## Ga₄SiO₈(001) surface (C2/m), 7.5 Å film
r²SCAN results
electron affinity: 5.3 eV

## CaOCl (C2/m), two-dimensional structure, 3 layers
LDA results
electron affinity: 4.6 eV

## Pb2SBr2 (Cmcm), sheet, 2 layers
mBEEF results
electron affinity: 3.4 eV

## RbY2TlS4 (P-6m2), (11-20) surface, 6.0 Å film
r²SCAN results
electron affinity: 2.1 eV

## GeAs2Te4 (R-3m), sheet, 1 layer
TASK results
electron affinity: 3.9 eV

## radium telluride (RaTe) (Fm3̄m), (110) surface, 12.6 Å film
GGA-PBEsol results
electron affinity: 2.5 eV

## M'-gadolinium tantalate(010) surface, 16.4 Å film
HISS results
remark: doubtful: the k-points may have missed a band edge, or a crossing of bands
electron affinity: 2.7 eV

## PbCdSnTe₃(100) surface (Imm2), 8.8 Å film
HSE results
electron affinity: 4.2 eV

## hafnium silicate (HfSiO₄) (I4₁/amd), (110) surface, 9.3 Å film
GGA-PBEsol results
electron affinity: 3.4 eV

## HgTeCl (P1̄), two-dimensional structure, 3 layers
r2SCAN+D3(BJ)+SOC results
electron affinity: 4.4 eV

## AgInSe2 (Pna21), (100) surface, 11.0 Å film
HSE results
electron affinity: 4.5 eV

## InGa₃Se₃S, zinc incorporated on the gallium sublattice (next to 1 In, 1 S and 2 Se) in a sheet, 1 in 12
r2SCAN+rVV10 results
remark: doubtful
electron affinity: 5.5 eV